{"compound": "NaV2O4", "space_group": "Cmcm, orthorhombic", "method": "DFT (r2SCAN)", "compression modulus [GPa]": 164}
{"compound": "MoAu3P2", "space_group": "P21/m, monoclinic", "method": "r2SCAN+rVV10", "atomic volume [Å³/atom]": 17.3}
{"compound": "alpha-Cr2O3", "system": "transition: Néel", "method": "HSE06 fit to orders, Monte Carlo", "Néel point from a fit to magnetic orders with the HSE06 hybrid functional [K]": 199, "experiment": "Néel temperature = 310 K (corundum)"}
{"compound": "Sc2MoO5", "space_group": "P1, triclinic", "method": "DFT (r2SCAN)", "calculated density [g/cm³]": 4.75, "energy relative to the most stable decomposition products [meV per atom]": 89, "cohesive energy of the solid [eV per atom]": 6.60}
{"compound": "TcCoSi2", "space_group": "Ibam", "system": "no spin", "method": "DFT (r2SCAN)", "formation energy from the elements [eV per atom]": -0.36}
{"compound": "Ba3Sn3N4", "space_group": "C2, monoclinic", "method": "DFT (r2SCAN)", "calculated density [g/cm³]": 5.36, "energy relative to the most stable decomposition products [meV per atom]": 47, "cohesive energy of the solid [eV per atom]": 4.08, "D(EF) [per eV per atom]": 0.22}
{"compound": "TaCo3B2", "space_group": "R-3m", "system": "ion: Co, by: vacancy, directions: 1", "method": "r2SCAN (on a learned potential's structures, which DFT didn't relax again where its forces were small, with any size correction from that potential's own relaxations)", "diffusion barrier of cobalt vacancies along the easiest route [eV]": 1.96}
{"compound": "Na6Li6Hf4Ti3S18", "space_group": "P-1, triclinic", "method": "DFT (r2SCAN)", "remark": "the magnetic order is undecided", "largest site-resolved magnetic moment [μ_B]": 0.89, "saturation magnetic polarisation Js [T]": 0.05, "absolute value of the spin polarization at EF [%]": 13, "ferromagnetic stabilization energy relative to the lowest competing magnetic order [meV per magnetic atom]": 2}
{"compound": "MnGa3O6", "space_group": "P1, triclinic", "method": "r2SCAN+U", "atomic volume [Å³/atom]": 10.7}
{"compound": "CuCdO2", "space_group": "P21/m, monoclinic", "method": "r2SCAN+U", "largest site-resolved magnetic moment [μ_B]": 0.60, "saturation magnetic polarisation Js [T]": 0.00, "ferromagnetic stabilization energy relative to the lowest competing magnetic order [meV per magnetic atom]": -114}
{"compound": "V3W2B4C3", "space_group": "P-6m2", "system": "(10-15) surface", "method": "DFT (r2SCAN)", "surface formation energy [J m-2]": 3.24}
{"compound": "NiTiTe2", "space_group": "P-3m1, trigonal", "method": "r2SCAN+rVV10", "formation energy from the elements [eV per atom]": -0.51}